Simulation summary

1. V_O near the a-SiO₂/a-InGaZnO₄ interface, model 2, distance to interface 2 = 0.5 Å, in a-SiO₂, nearest neighbors 1 × Si, 2 × Zn: TASK (remark: one site in one model; one charge is only metastable; includes a wider rearrangement of the stack; not converged with the cell's size; the same calculation in HSE06 missed its lab check) transition level above valence band of amorphous InGaZnO4 (+2/+1) 2.55 eV
2. monoclinic zirconium dioxide, interstitial Ru atom, in the lowest-energy configuration along its migration path: hybrid DFT (HSE06) (remark: a rival form or path lies close; the supercell may bias an open shell's anisotropy; not checked against measurements) lowest principal value of the elastic dipole (positive if it expands the crystal) (charge +1, Fermi level at the valence band top) 3.9 eV, middle principal value of the elastic dipole (positive if it expands the crystal) (charge +1, Fermi level at the valence band top) 11.0 eV, highest principal value of the elastic dipole (positive if it expands the crystal) (charge +1, Fermi level at the valence band top) 16.3 eV
3. 2H-WS2 (space group P63/mmc), Au on W's site: hybrid DFT (HSE06) highest stable charge 0.00 e
4. ferroelectric Pca2_1 Hf₀.₅Zr₀.₅O₂(001) film sandwiched between Ti-terminated TiN(111) electrodes under short-circuit conditions, 8 cation planes thick, ordered alloy, rock-salt TiN strained to fit the film, abrupt single-domain model, polarization counted from cubic fluorite, with 1/2 O removed for each outermost cation at its top interface, polarized away from the top interface: PBEsol with a finer k-mesh on r2SCAN+rVV10 geometries (remark: not checked against measurements; the film became distorted at an interface; the reference film became distorted at an interface; includes any change in the interface's reconstruction) energy change from the stoichiometric interface (relative to O2 at 0 K, uncorrected) 5.29 eV per O removed
5. polar orthorhombic (Pca21) ZrO₂ with Zn on 6.25% of the cation sites and compensating vacancies on 3.12% of the O sites, cell relaxed to zero stress, single Zr₃₀Zn₂O₆₂ SQS, all units switched together via the tetragonal structure: HSE06 on r2SCAN+rVV10 geometries theoretical band gap (at the transition state) 5.20 eV
6. (101)-oriented α-cristobalite SiO₂ with a single-silanol surface concentration of 4.9 × 10¹⁴ cm⁻², Cl atom (in CHCl3MoO2; bonded to Mo; Cl-Mo 2.26 Å) of the adsorbed product of the step O-MoCl4* + HCOOH → O-MoCl3(O2CH)* + HCl (earlier: MoCl5 binds at O-H and loses Cl as HCl), surface concentration Γ = 0.61 nm⁻²: r2SCAN ΔSCF on r2SCAN+rVV10 geometries (remark: not checked against measurements; the product may have lower forms) core-level Cl 2p3/2 binding-energy shift (relative to Cl bonded to H in gaseous HCl) -2.10 eV, initial-state part of the Cl 2p3/2 shift (relative to Cl bonded to H in gaseous HCl) 0.52 eV, final-state (screening) part of the Cl 2p3/2 shift (relative to Cl bonded to H in gaseous HCl) -2.62 eV
7. Ir(cyclo[C(CHCH₃)CHCHCHCH])(chd)* → Ir(chd)* + cyclo[C(CHCH₃)CHCHCHCH]* on Ir(111), chd: 1,3-cyclohexadiene: rev-vdW-DF2 (remark: this method missed its lab check) activation barrier from the adsorbed reactant 0.51 eV
8. OH-terminated amorphous InGaZnO₄ (6.9 OH nm⁻²), MoO2Cl2 adsorbed, lateral cell area: 1.16 nm²: transition-state theory on ωB97M-V//r2SCAN+rVV10 (remark: not checked against measurements; one patch of a glass that a learned potential made; the adsorbed molecule has a nearly broken bond; the slab has a lower form) Arrhenius activation energy of molecular desorption (250 °C) 1.96 eV, log10 of the rate constant of molecular desorption in s⁻¹ (150 °C) -4.0, log10 of the rate constant of molecular desorption in s⁻¹ (250 °C) 0.4, log10 of the rate constant of molecular desorption in s⁻¹ (350 °C) 3.5, log10 of the rate constant of molecular desorption in s⁻¹ (450 °C) 5.6
9. reaction CHCHCHCC* → CHCHCH* + C2* on Si-terminated PtSi(011) (axes b < a < c): harmonic transition-state theory on r2SCAN+rVV10//rev-vdW-DF2 (remark: the same calculation in rev-vdW-DF2 missed its lab check on barriers; the surface itself rearranges) log10 of the forward rate constant in s⁻¹ (200 °C) -8.7, log10 of the forward rate constant in s⁻¹ (300 °C) -4.8, log10 of the forward rate constant in s⁻¹ (400 °C) -2.0
10. gas-phase dissociation AlMe(acac) → AlMe + acac, acac: acetylacetonato: r2SCAN-D4//ωB97X-D3(BJ) (remark: not checked against measurements) bond dissociation energy at 0 K 4.31 eV
11. amorphous HfO₂ surface with 6.7 OH groups per nm², band of the O-H stretch of OH bonded to two Hf (the highest in wavenumber of 3 such; one mode per cell), lateral cell size 1.2 nm²: r2SCAN+rVV10 (remark: one small patch, and a learned potential made the glass) mean length of the stretching bonds 0.958 Å, Cartesian force constant between the bond's two atoms (along the bond) 51.0 eV/Å²
12. gas-phase electron-impact dissociative ionization C₃F₃ + e⁻ → C₂F⁺ + CF₂ + 2e⁻, parent molecule: trifluoropropargyl radical: ωB97M-V//ωB97X-D3(BJ) (remark: not checked against measurements) thermochemical threshold energy at 0 K 14.94 eV
13. the gas-phase dissociation CuO2 → CuO + O: CCSD(T)//ωB97X-D3(BJ) (remark: not checked against measurements; a ground state's spin is unsure) bond dissociation energy at 0 K 2.46 eV
14. the aqueous cleavage of the Si-C bond of SiF3-CH3 (a cluster model of a low-k organosilicate) by OH⁻, 4 further explicit waters, etchant at 1 mol/L, associative path: LC-ωPBE-D3(BJ)/SMD//B3LYP-D4 (remark: this method missed its lab check) Gibbs energy of the reactant complex relative to the separated reactants (25 °C) 37.6 kJ/mol, Gibbs energy of the first intermediate relative to the separated reactants (adduct, 25 °C) -39.0 kJ/mol, Gibbs energy of the second transition state relative to the separated reactants (Si-O forms, 25 °C) 5.1 kJ/mol, Gibbs energy of the second intermediate relative to the separated reactants (adduct, 25 °C) -1.4 kJ/mol, Gibbs energy of the third transition state relative to the separated reactants (Si-C breaks and H transfer, 25 °C) 94.2 kJ/mol, Gibbs energy of the product complex relative to the separated reactants (25 °C) -145.9 kJ/mol
15. bare ruthenium(0001), benzenethiol adsorbed, lateral cell area: 1.01 nm²: transition-state theory on rev-vdW-DF2//r2SCAN+rVV10 (remark: this method missed its lab check on desorption) Arrhenius activation energy of molecular desorption (250 °C) 3.19 eV, log10 of the rate constant of molecular desorption in s⁻¹ (150 °C) -18.5, log10 of the rate constant of molecular desorption in s⁻¹ (250 °C) -11.2, log10 of the rate constant of molecular desorption in s⁻¹ (350 °C) -6.3, log10 of the rate constant of molecular desorption in s⁻¹ (450 °C) -2.8
16. Cl substituting for Si at the coincidence interface of Si-terminated CoSi2(111) with N-terminated wurtzite AlN(000-1), A = 1.10 nm² per solute, coincidence lattice of 9:13 surface meshes, azimuthal rotation 13.9°, AlN strained by 0.7% and 0.7%: RPBE (remark: not checked against measurements; an idealized interface, with no sites tried inside the AlN) segregation energy from a substitutional site in bulk CoSi2 (negative if bound) (most stable site) -1.79 eV